compound	space group	case	theory	remark	electron affinity [eV]
YScCSe	R3m, No. 160	(11-20)-oriented surface, 7.1 Å thin film	r2SCAN+rVV10	-	2.65
AgCd2GaS4	I-42m, No. 121	(100)-oriented surface, 11.5 Å thin film	DFT (PBEsol)	-	5.03
BaSrCrO4	P21/m	(100) surface, 11.1 Å film	HSE06 hybrid DFT	-	1.97
ordered PbS0.8Se0.2	I4/m, No. 87	(110)-oriented surface, 13.3 Å thin film	r2SCAN meta-GGA	-	3.26
BiInSe3	Pnma, No. 62	(010)-oriented surface, 8.2 Å thin film	HSE12s	doubtful: the step to a band edge, which was taken from another method's bands, may not hold here	4.22
Bi2Sb4S4Te5	Cm, No. 8	ultrathin sheet, 1-layer	rVV10	-	4.83
ordered Cd0.8Hg0.2S	Imm2, No. 44	(100)-oriented surface, 8.3 Å thin film	HSE06 hybrid DFT	-	4.11
Mg2AgInSe4	Cm, No. 8	(010)-oriented surface, 4.3 Å thin film	r2SCAN+rVV10	-	3.75